Computed values

r²SCAN predicts that monoclinic EuLa2B10O19 (#5) has a V/N of 10.6 Å³/atom.
r2SCAN+rVV10 predicts that monoclinic AcCa2NaS4 (#10) has a V/N of 24.8 Å³/atom.
r²SCAN predicts that tetragonal Cu2Rb3F7 (#139) has a V/N of 15.3 Å³/atom.
r2SCAN+U predicts that tetragonal MnAgF4 (#109) has a V/N of 14.3 Å³/atom.
r2SCAN+rVV10 predicts that Ba2CdNpS5 (Cmc21) has a V/N of 26.6 Å³/atom.
r²SCAN predicts that monoclinic NpZnBaO5 (#15) has a V/N of 16.2 Å³/atom.
r²SCAN gives cubic GaIrCrTi (#216) a V/N of 14.1 Å³/atom.
r²SCAN gives orthorhombic Cu2PtSr (#59) a V/N of 20.0 Å³/atom.
r²SCAN gives LaMg2Au4Zn (R-3m) a V/N of 20.1 Å³/atom.
r²SCAN gives MnV4S8 (P63/mmc) a V/N of 17.1 Å³/atom.
r²SCAN predicts that Ir2ZnIn (P4/mmm) has a V/N of 15.1 Å³/atom.
r²SCAN predicts that rhombohedral Zr2GeTe (#160) has a V/N of 22.7 Å³/atom.